Relaxed structures from a DFT study of monolayer H-WTe2 on a polar monolayer of α-In2Se3-type Ga2S3; 1×1 on 1×1 cells, the polar layer strained to fit

They can include metastable forms, forms that only their symmetry keeps from distorting, and reference structures, such as a clean host or a free molecule. Many lattices were held, and may come from another functional.

A free-standing sheet (2 Ga and 3 S atoms), relaxed in r2SCAN+rVV10:
5
Lattice="3.0664 -1.7704 0 3.0664 1.7704 0 0 0 20" pbc="T T F"
S 0 0 7.02
Ga 2.044 0 8.089
S 2.044 0 10.276
Ga 4.088 0 11.829
S 0 0 12.978

A free-standing sheet (2 Ga and 3 S atoms), relaxed in rev-vdW-DF2:
5
Lattice="3.0577 -1.7654 0 3.0577 1.7654 0 0 0 20" pbc="T T F"
S 0 0 6.977
Ga 2.038 0 8.078
S 2.038 0 10.285
Ga 4.077 0 11.844
S 0 0 13.021

A free-standing sheet (2 Ga, 3 S, 2 Te and 1 W atoms), loosely relaxed in rev-vdW-DF2:
8
Lattice="3.0577 -1.7654 0 3.0577 1.7654 0 0 0 27" pbc="T T F"
S 4.077 0 6.734
Ga 0 0 7.835
S 0 0 10.042
Ga 2.038 0 11.599
S 4.077 0 12.783
Te 4.077 0 16.639
W 0 0 18.462
Te 4.077 0 20.282

A free-standing sheet (2 Ga, 3 S, 2 Te and 1 W atoms), loosely relaxed in rev-vdW-DF2:
8
Lattice="3.0577 -1.7654 0 3.0577 1.7654 0 0 0 27" pbc="T T F"
S 4.077 0 7.043
Ga 0 0 8.144
S 0 0 10.353
Ga 2.038 0 11.906
S 4.077 0 13.093
Te 2.038 0 16.322
W 4.077 0 18.144
Te 2.038 0 19.965

A free-standing sheet (2 Ga, 3 S, 2 Te and 1 W atoms), loosely relaxed in rev-vdW-DF2:
8
Lattice="3.0577 -1.7654 0 3.0577 1.7654 0 0 0 27" pbc="T T F"
S 4.077 0 7.038
Ga 0 0 8.139
S 0 0 10.347
Ga 2.038 0 11.901
S 4.077 0 13.09
Te 0 0 16.33
W 2.038 0 18.151
Te 0 0 19.972

A free-standing sheet (2 Ga, 3 S, 2 Te and 1 W atoms), loosely relaxed in rev-vdW-DF2:
8
Lattice="3.0577 -1.7654 0 3.0577 1.7654 0 0 0 27" pbc="T T F"
S 4.077 0 7.001
Ga 0 0 8.101
S 0 0 10.312
Ga 2.038 0 11.862
S 4.077 0 13.05
Te 2.038 0 16.393
W 0 0 18.214
Te 2.038 0 20.036

A free-standing sheet (2 Ga, 3 S, 2 Te and 1 W atoms), loosely relaxed in rev-vdW-DF2:
8
Lattice="3.0577 -1.7654 0 3.0577 1.7654 0 0 0 27" pbc="T T F"
S 4.077 0 6.738
Ga 0 0 7.839
S 0 0 10.046
Ga 2.038 0 11.603
S 4.077 0 12.787
Te 4.077 0 16.633
W 2.038 0 18.455
Te 4.077 0 20.275

A free-standing sheet (2 Ga, 3 S, 2 Te and 1 W atoms), relaxed in r2SCAN+rVV10:
8
Lattice="3.0664 -1.7704 0 3.0664 1.7704 0 0 0 27" pbc="T T F"
S 4.088 0 7.078
Ga 0 0 8.146
S 0 0 10.335
Ga 2.044 0 11.885
S 4.088 0 13.038
Te 0 0 16.349
W 4.088 0 18.151
Te 0 0 19.95

A free-standing sheet (2 Ga, 3 S, 2 Te and 1 W atoms), loosely relaxed in rev-vdW-DF2:
8
Lattice="3.0577 -1.7654 0 3.0577 1.7654 0 0 0 27" pbc="T T F"
S 2.038 0 6.979
Ga 0 0 8.156
S 4.077 0 9.715
Ga 4.077 0 11.921
S 2.038 0 13.026
Te 4.077 0 16.43
W 0 0 18.25
Te 4.077 0 20.071

A free-standing sheet (2 Ga, 3 S, 2 Te and 1 W atoms), loosely relaxed in rev-vdW-DF2:
8
Lattice="3.0577 -1.7654 0 3.0577 1.7654 0 0 0 27" pbc="T T F"
S 2.038 0 6.707
Ga 0 0 7.884
S 4.077 0 9.443
Ga 4.077 0 11.65
S 2.038 0 12.754
Te 2.038 0 16.684
W 4.077 0 18.506
Te 2.038 0 20.326

A free-standing sheet (2 Ga, 3 S, 2 Te and 1 W atoms), loosely relaxed in rev-vdW-DF2:
8
Lattice="3.0577 -1.7654 0 3.0577 1.7654 0 0 0 27" pbc="T T F"
S 2.038 0 6.708
Ga 0 0 7.885
S 4.077 0 9.444
Ga 4.077 0 11.651
S 2.038 0 12.755
Te 2.038 0 16.683
W 0 0 18.505
Te 2.038 0 20.325

A free-standing sheet (2 Ga, 3 S, 2 Te and 1 W atoms), loosely relaxed in rev-vdW-DF2:
8
Lattice="3.0577 -1.7654 0 3.0577 1.7654 0 0 0 27" pbc="T T F"
S 2.038 0 6.995
Ga 0 0 8.173
S 4.077 0 9.731
Ga 4.077 0 11.939
S 2.038 0 13.045
Te 0 0 16.401
W 4.077 0 18.222
Te 0 0 20.043

A free-standing sheet (2 Ga, 3 S, 2 Te and 1 W atoms), loosely relaxed in rev-vdW-DF2:
8
Lattice="3.0577 -1.7654 0 3.0577 1.7654 0 0 0 27" pbc="T T F"
S 2.038 0 7.012
Ga 0 0 8.189
S 4.077 0 9.748
Ga 4.077 0 11.955
S 2.038 0 13.062
Te 4.077 0 16.373
W 2.038 0 18.196
Te 4.077 0 20.015

A free-standing sheet (2 Ga, 3 S, 2 Te and 1 W atoms), relaxed in r2SCAN+rVV10:
8
Lattice="3.0664 -1.7704 0 3.0664 1.7704 0 0 0 27" pbc="T T F"
S 2.044 0 7.052
Ga 0 0 8.202
S 4.088 0 9.754
Ga 4.088 0 11.942
S 2.044 0 13.011
Te 0 0 16.392
W 2.044 0 18.193
Te 0 0 19.993

A free-standing sheet (2 Ga, 3 S, 2 Te and 1 W atoms), relaxed in rev-vdW-DF2:
8
Lattice="3.0577 -1.7654 0 3.0577 1.7654 0 0 0 27" pbc="T T F"
S 4.077 0 7.054
Ga 0 0 8.156
S 0 0 10.364
Ga 2.038 0 11.919
S 4.077 0 13.104
Te 0 0 16.302
W 4.077 0 18.125
Te 0 0 19.945

A free-standing sheet (2 Ga, 3 S, 2 Te and 1 W atoms), relaxed in rev-vdW-DF2:
8
Lattice="3.0577 -1.7654 0 3.0577 1.7654 0 0 0 27" pbc="T T F"
S 2.038 0 7.022
Ga 0 0 8.199
S 4.077 0 9.758
Ga 4.077 0 11.965
S 2.038 0 13.071
Te 0 0 16.356
W 2.038 0 18.178
Te 0 0 19.998

A free-standing sheet (2 Ga, 3 S, 2 Te and 1 W atoms), relaxed in optB86b-vdW:
8
Lattice="3.0544 -1.7635 0 3.0544 1.7635 0 0 0 27" pbc="T T F"
S 4.073 0 7.052
Ga 0 0 8.155
S 0 0 10.361
Ga 2.036 0 11.915
S 4.073 0 13.1
Te 0 0 16.303
W 4.073 0 18.127
Te 0 0 19.948

A free-standing sheet (2 Ga, 3 S, 2 Te and 1 W atoms), relaxed in optB86b-vdW:
8
Lattice="3.0544 -1.7635 0 3.0544 1.7635 0 0 0 27" pbc="T T F"
S 2.036 0 7.02
Ga 0 0 8.198
S 4.073 0 9.755
Ga 4.073 0 11.96
S 2.036 0 13.066
Te 0 0 16.357
W 2.036 0 18.18
Te 0 0 20.001
